Simulation summary

- monoclinic C3Ge4Si5 (Cm, monoclinic): r2SCAN (remark: doubtful) shortest distance from Ge to its first shell of neighbours 1.806 Å, longest distance from Ge to its first shell of neighbours 3.287 Å
- Sc4Mn2Fe2Si3Ge (Pm): r2SCAN shortest distance from Ge to its first shell of neighbours 2.524 Å, longest distance from Ge to its first shell of neighbours 2.797 Å
- monoclinic Cu2GeS3: HSE06 shortest distance from Ge to its first shell of neighbours 2.188 Å, longest distance from Ge to its first shell of neighbours 2.331 Å
- monoclinic CoGe2Ir2PtSi6 (Pm, monoclinic): r2SCAN shortest distance from Ge to its first shell of neighbours 2.377 Å, longest distance from Ge to its first shell of neighbours 3.050 Å
- monoclinic Ba2GeSe4 (P2_1/m, monoclinic): r2SCAN shortest distance from Ge to its first shell of neighbours 2.343 Å, longest distance from Ge to its first shell of neighbours 2.363 Å
- Cu4Zn2SnGeSe8 (C2), at 1 GPa: HSE06 shortest distance from Ge to its first shell of neighbours 2.394 Å, longest distance from Ge to its first shell of neighbours 2.395 Å
- monoclinic GeSiTi2 (C2/m, monoclinic): r2SCAN shortest distance from Ge to its first shell of neighbours 2.624 Å, longest distance from Ge to its first shell of neighbours 3.138 Å
- Ag2YGaGeO6 (C2): HSE06 shortest distance from Ge to its first shell of neighbours 1.866 Å, longest distance from Ge to its first shell of neighbours 1.965 Å
- monoclinic GeSSeSn (P2_1/m, monoclinic): r²SCAN+rVV10 shortest distance from Ge to its first shell of neighbours 2.430 Å, longest distance from Ge to its first shell of neighbours 2.586 Å